Calculated properties

formula & symmetry & system & method & remark & result \\
\hline
amorphous Al2O3 film surface with an areal OH density of 7.2/nm² & - & reaction O-H* + MoOF4 → O-MoOF3* + HF at a full inhibitor layer of (dimethylamino)trimethylsilane (bound by SiMe3(NMe2) + H* → SiC3H9* + C2H7N; 2.7 per nm²), slab cell with a surface area of 1.11 nm² & optB88-vdW//r2SCAN+rVV10 & not checked against measurements; one patch of a glass that a learned potential made; the slab has a lower form & ΔETS (vs. separated reactants) 0.17 eV; transition-state energy relative to the adsorbed state 0.90 eV; ETS(inhibited) − ETS(uninhibited), each at its best site 1.38 eV; reaction energy with the products still adsorbed, referenced to the separated reactants -0.36 eV; ΔE_rxn (separated reactants → separated products) 0.01 eV \\
Pt_3 cluster on the clean GaN(10-10) surface & - & most stable configuration found, no reaction with the surface & GGA-PBEsol & the same calculation in r2SCAN+rVV10 missed its lab check & Eb/n relative to isolated adatoms (positive = attractive) 0.59 eV; adatom detachment energy (one atom, final state an isolated adatom) 1.16 eV; ΔE per atom relative to bulk metal 1.59 eV \\
TiO2 glass & - & one He atom, at the bottleneck of one simulation cell, within a ring of 4 Ti and 4 O, centered 1.87 Å from the nearest atom of the unperturbed glass, shortest contact He···O 2.00 Å & transition-state theory on r2SCAN+rVV10 & not checked against measurements; a learned potential made the glass; uncertain by an order of magnitude or more; a real film may be far more permeable & log_10 of the 25 °C dilute-gas permeability through that cell, expressed in mol s⁻¹ m⁻¹ Pa⁻¹ -35.7; log_10 of the 200 °C dilute-gas permeability through that cell, expressed in mol s⁻¹ m⁻¹ Pa⁻¹ -27.3; log_10 of the 400 °C dilute-gas permeability through that cell, expressed in mol s⁻¹ m⁻¹ Pa⁻¹ -23.1 \\
Si3N4 (amorphous, 4.3 NH2 + 4.3 NH per nm²) & - & surface Si atom (bonded to 4 N, and to N of the adsorbate; 1.7 Å below the adsorbate-free surface's top heavy atom) beside intact adsorbed HNMe2, adsorbed at an areal density of 0.86/nm² & r2SCAN on r2SCAN+rVV10 geometries & one small patch, and a learned potential made the glass; the surface is metastable, as it has a lower form & ground-state partial charge on Si from Bader analysis 3.04 e; final-state partial charge on Si from Bader analysis, including the charge of the core hole 2.83 e \\
alpha-quartz SiO2 & P3221 & C on Si's site next to a vacancy of O, charge +1, spin 1/2, about C1 symmetry, nucleus: O with 2 Si at 1.62 Å, 1.62 Å from the atom with the most spin, the higher in isotropic coupling's size of 2 such & PBEsol on HSE06 geometries & this charge is never the stable one & isotropic hyperfine parameter a for ¹⁷O -96.3 MHz; anisotropic part b of the ¹⁷O hyperfine interaction (A∥ = a_iso + 2b) -8.20 MHz; e²qQ/h for ¹⁷O -5.17 MHz; atomic spin population (Voronoi partitioning) 0.062 electrons \\
pristine (100) surface of TiN & - & reaction Ru(dmbd)(CO)3 → Ru(CO)3* + dmbd* (Ru(dmbd)(CO)3 = tricarbonyl(2,3-dimethylbutadiene)ruthenium) at a full inhibitor layer of butylphosphonic acid (bound by BuPO3H2 → PC4H10O3* + ½ H2; 5.6 per nm²), slab cell with a surface area of 1.78 nm² & optB88-vdW//r2SCAN+rVV10 & not checked against measurements; a structure isn't fully relaxed; a surface atom is drawn up, over an unknown barrier; from a constrained structure, not a true saddle; its electronic state is in doubt; the inhibitors move aside, over an unknown barrier & ΔETS (vs. separated reactants) 9.03 eV; transition-state energy relative to the adsorbed state 9.63 eV; ETS(inhibited) − ETS(uninhibited), each at its best site 9.95 eV \\
ZnSe (zinc selenide) & F-43m & Cl solute atom at an Se lattice site, coherent TB on (111),, rotation-type twin, total supercell charge +1 & r2SCAN meta-GGA & not checked against measurements & dopant segregation energy at the site closest to the fault plane, taken from the side of the polar fault with the lower dopant energy, negative values meaning segregation is favored -0.014 eV \\
bare, unpassivated (110) RuAl & - & surface Ru atom (bonded to 6 Al and 4 Ru, and to C and O of the adsorbate; 0.1 Å above the adsorbate-free surface's top heavy atom) beside intact adsorbed HCHO, adsorbed at an areal density of 1.00/nm² & PBEsol ΔSCF on r2SCAN+rVV10 geometries & its lab check passed, but had no case like this & Ru 3d5/2 binding energy shift relative to the substrate peak 0.30 eV \\
Si(111) with a full layer of H, one on each top Si atom & - & etch step H(g) → H (on the site's own Si), with the surface's Si-Si (the named bond) parted, which frees SiH2(OH)2 (the first reaction of H• near the Si-Si back bond of (*Si)SiH(OH)2), A = 1.15 nm² per surface cell & transition-state theory on RPBE//r2SCAN+rVV10 & r2SCAN+rVV10 missed its lab check on barriers; another bond may react more easily; semilocal DFT tends to lower or remove radicals' barriers & log10 of the rate per empty site in s⁻¹ for gas-phase reactant at 1 Torr crossing the barrier at 25 °C 1.0; log10 of the rate per empty site in s⁻¹ for gas-phase reactant at 1 Torr crossing the barrier at 250 °C 2.6; log10 of the rate per empty site in s⁻¹ for gas-phase reactant at 1 Torr crossing the barrier at 600 °C 3.5 \\
reaction W((CH3)3CN)(N(CH3)2)2* → W(N(CH3)2)2* + (CH3)3CN* on Si-terminated tetragonal WSi2(112) & - & - & harmonic transition-state theory on rev-vdW-DF2 & this method missed its lab check on barriers & log10 of the rate constant of the forward reaction in s⁻¹ at 200 °C 0.9; log10 of the rate constant of the forward reaction in s⁻¹ at 300 °C 3.0; log10 of the rate constant of the forward reaction in s⁻¹ at 400 °C 4.5; log10(k_rev/s⁻¹) at 300 °C, per site at unit coverages 0.2 \\
rutile TiO2 & - & (111) film clamped to the lattice of RhO2, space group C2/m & HSE06 on r2SCAN+rVV10 geometries & not checked against measurements; its symmetry isn't settled & calculated electronic band gap 3.46 eV \\
dissociative electron attachment to gas-phase N2O yielding O⁻ and N2 & - & parent molecule: nitrous oxide & PBE0-D3(BJ)//ωB97X-D3(BJ) & not checked against measurements & reaction threshold energy from thermochemistry at 0 K 0.66 eV \\
InGaZnO4 in the amorphous phase & - & Zn atom (bonded to 4 O; 3.71 Å from the defect) at interstitial H (charge -1; as a hydroxyl; nearest metals Ga at 2.2 Å, Zn at 2.3 Å, Ga at 2.7 Å, Ga at 2.7 Å and In at 3.0 Å) & HSE06 on r2SCAN geometries & such values missed their lab check; a learned potential made the glass; metals trap two of the electrons, and in HSE06 such forms are almost never as stable as charge +1 & QCC C_Q for Zn-67 -26.6 MHz \\
gaseous Al(tBu)3⁻ & - & doublet, anion of: tris(tert-butyl)aluminium & ωB97X-D3(BJ) & - & ZPVE 9.884 eV \\
isolated system of one neutral titanium atom and one neutral molybdenum atom & - & lowest electronic state found, relative to the separated-atom limit & scalar-relativistic Hartree-Fock & not checked against measurements & interatomic potential energy U(r) at r = 1.2 Å 43.65 eV; interatomic potential energy U(r) at r = 1.3 Å 28.06 eV; interatomic potential energy U(r) at r = 1.4 Å 18.18 eV; interatomic potential energy U(r) at r = 1.5 Å 12.40 eV; interatomic potential energy U(r) at r = 1.6 Å 8.764 eV; interatomic potential energy U(r) at r = 1.8 Å 5.205 eV \\
amorphous Ga-Zn oxide (Ga:Zn = 1:5) & - & O atom (bonded to 1 Ga and 2 Zn; 3.06 Å from the defect) at an O vacancy (charge 0; the missing O was bonded to 1 Ga and 2 Zn; nearest metals Ga at 1.6 Å, Zn at 1.7 Å, Zn at 2.4 Å, Zn at 2.8 Å and Zn at 2.8 Å) & r2SCAN meta-GGA & not checked against measurements; a learned potential made the glass; with the core hole its sign may differ & initial-state ΔBE(O 1s) vs. the O mean in the defect-free film -0.68 eV; O 1s BE shift (initial state only, same atom, defective minus pristine) -0.05 eV \\
amorphous HfO2 film surface with an areal OH density of 6.7/nm² & - & reaction O-H* + HfCp(NMe2)3 → O-Hf(C5H5)(NMe2)2* + HNMe2 (HfCp(NMe2)3 = (cyclopentadienyl)tris(dimethylamido)hafnium) at a full inhibitor layer of HCOOH (bound by HCOOH + OH* → CHO2* + H2O; 6.7 per nm²), less one molecule per cell,, slab cell with a surface area of 1.19 nm² & r2SCAN+rVV10 & not checked against measurements; a surface atom is drawn up, over an unknown barrier; one patch of a glass that a learned potential made; other bonds change too & reaction energy with the products still adsorbed, referenced to the separated reactants -1.04 eV; ΔE_rxn (separated reactants → separated products) -0.58 eV \\
MoBr2* → MoBr* + Br* on the Si-terminated Mo3Si(110) surface & - & - & rev-vdW-DF2 & - & transition-state Mo–Br bond length for the bond being broken 3.88 Å; rigid-slab imaginary frequency at the first-order saddle point, given as a positive number 37 cm-1; Q_ads^TS (Bader, net) -0.40 e; ZPE correction to the forward barrier -0.01 eV \\
amorphous indium gallium oxide with an atomic In:Ga ratio of 2:1 & - & In atom (bonded to 6 O; 3.98 Å from the defect) at an O vacancy holding one H (charge +1; as H on metal; the missing O was bonded to 3 In and 1 Ga; nearest metals In at 2.1 Å, Ga at 2.1 Å, In at 2.4 Å, In at 2.6 Å and In at 3.3 Å) & HSE06 on r2SCAN geometries & such values missed their lab check, which had only other elements; a learned potential made the glass & ¹¹⁵In C_Q -84 MHz \\
monoclinic ZrO2, space group P21/c, with Ti substituted on 6.25% of the cation sublattice & - & Zr30Ti2O64 SQS supercell, one configuration, matched to the polar phase's (001) plane at -3% biaxial strain, own lowest-energy orientation & r2SCAN meta-GGA & not checked against measurements & mean static dielectric constant at fixed strain 20.2; static relative permittivity perpendicular to the film plane, strain held fixed, long axis along the normal and twofold axis lying in the plane 16.7; mean optical dielectric constant 5.00; smallest principal static relative permittivity, strain-clamped 16.3; middle eigenvalue of the static dielectric tensor at fixed strain 21.6; largest principal static εr at constant strain 22.6 \\
gas-phase dissociative electron attachment e⁻ + nacnac → CH3NC(CH3)CHCCH3⁻ + NMe & - & parent molecule: the neutral radical of the N,N'-dimethyl-2,4-pentanediiminato ligand & B2GP-PLYP-D3(BJ)//ωB97X-D3(BJ) & not checked against measurements; spin-contaminated & reaction threshold energy from thermochemistry at 0 K 2.78 eV \\
F⁻ + PFBr⁺ ion-pair channel of gas-phase PF2Br under electron impact & - & - & r2SCAN-D4//ωB97X-D3(BJ) & not checked against measurements & reaction threshold energy from thermochemistry at 0 K 10.58 eV \\
COS adsorbed on Si0.5Ge0.5(100)-(2×1), with one H on each dimer atom & - & coverage 0.82 per nm², intact & HSE06-D3//r2SCAN+rVV10 & not checked against measurements; one random arrangement of the alloy & adsorption energy E_ads (negative = exothermic) -0.30 eV \\
Si2N2O & Cmc21 & interstitial Ti, in the lowest form on its migration path & GGA-PBEsol & a rival form or path lies close; not checked against measurements & relaxation volume at charge +2, Fermi level at the top of the valence band -8.7 Å3; Ω_rel for q = +2 with EF at the conduction-band minimum 12.0 Å3 \\
Nb(110) with 3.3 F per nm² on its terrace & - & etch step *NbOF + *F → NbOF2(g) (the Nb is an adatom, and takes F from the terrace), 1.23 nm² cell & r2SCAN+rVV10 & not checked against measurements; a higher saddle may lie on the way; its electronic state is in doubt & forward activation energy 0.63 eV \\
reaction 2 MoOCl4(g) + 7/4 Si2H6(g) → MoSi2(s) + MoO2Cl2(g) + 3/2 SiCl4(g) + 21/4 H2(g) & - & - & ωB97M-V with measured sublimation enthalpies and rev-vdW-DF2's formation energy of the solid & this method missed its lab check & enthalpy of reaction at 298 K -8.20 eV \\
breaking of the Si-Sn bond in a cluster model of SiGeSn, Si(OH)3-SnH3, on reaction with HF2⁻ in the aqueous phase & - & 3 added explicit waters, c(etchant) = 1 mol/L, along the associative path & ωB97M-V/SMD//B3LYP-D4 & this method missed its lab check & reactant complex (RC) electronic energy relative to infinitely separated reactants -62.0 kJ mol⁻¹; electronic energy of the first transition state (Si-F bond formation) relative to the separated reactants -31.7 kJ mol⁻¹; ΔE_elec of the first intermediate (adduct) vs. separated reactants -47.2 kJ mol⁻¹; electronic energy of the second transition state (Si–Sn bond breaking) with respect to the isolated reactants -43.1 kJ mol⁻¹; ΔE_elec of INT2 (bond broken, new group on the center) vs. separated reactants -91.8 kJ mol⁻¹; third-step (H transfer) transition-state electronic energy relative to the reactants at infinite separation -70.5 kJ mol⁻¹ \\
gas-phase dissociative ionization e⁻ + Al(nPr)Cl2 → AlCl2⁺ + nPr + 2 e⁻ & - & - & ωB97M-V//ωB97X-D3(BJ) & not checked against measurements & reaction threshold energy from thermochemistry at 0 K 11.19 eV \\
the reaction CH3C(C)CH3* → CH3C(C)CH2* + H* on Ir(111) & - & - & r2SCAN+rVV10//rev-vdW-DF2 & not checked against measurements & reaction energy with each species adsorbed separately -0.07 eV \\
cyclo[C(CH2CH3)(SiH3)CHCHCHCH]* ⟶ cyclo[C(CH2CH3)(SiH2)CHCHCHCH]* + H* on NiSi2(111) with Si termination & - & - & optB88-vdW//rev-vdW-DF2 & not checked against measurements & reaction energy with each species adsorbed separately -0.69 eV \\
reaction Rh(cod)Cp(g) → Rh(s) + 35/4 C(s) + 17/4 CH4(g) & - & cod: 1,5-cyclooctadiene & r2SCAN+rVV10//rev-vdW-DF2 & this method missed its lab check, putting depositions too far uphill & electronic energy of reaction -5.47 eV; ΔrG at 200 °C, pi = 1 bar for every gas -7.75 eV; ΔrG at 300 °C, pi = 1 bar for every gas -8.17 eV; ΔrG at 400 °C, pi = 1 bar for every gas -8.58 eV \\
bare (111) face of copper & - & reaction [CH3O3S]* + HfCp(NMe2)3 → NMe2* + [CH3O3S]Hf(C5H5)(NMe2)2* (HfCp(NMe2)3 = (cyclopentadienyl)tris(dimethylamido)hafnium) at a full inhibitor layer of methanesulfonic acid (bound by MeSO3H → CH3SO3* + ½ H2; 5.4 per nm²), less one molecule per cell,, slab cell with a surface area of 1.48 nm² & r2SCAN+rVV10 & not checked against measurements; an unconfirmed saddle; the reference layer relaxed to a lower form & ΔETS (vs. separated reactants) 0.61 eV; transition-state energy relative to the adsorbed state 1.47 eV \\